Calculated properties

formula  space group  case  method  remark  result
Si$_2$H$_8$N$_2$  P2$_1$/c, monoclinic  -  HSE06+D3  -  calculated energy band gap 4.1 eV
ordered Ga$_{0.4}$Al$_{0.6}$P  R3m, rhombohedral  +1.2% [11$\bar{2}$0] uniaxial strain  GGA-PBEsol  -  volume 20 Å³ per atom
CaPdPO$_6$  P312, trigonal  -1.2% isotropic strain within the (0001) plane  HSE  doubtful: the average over energy may be far from the value at the Fermi level itself, and can even change the other way  DOS near E$_F$ (about ±0.2 eV) 0.436 states/eV per atom
Nb$_5$W$_2$  R$\bar{3}$m, rhombohedral  -  PET-MAD-S 1.6 (machine-learned potential)  -  volume 18 Å³ per atom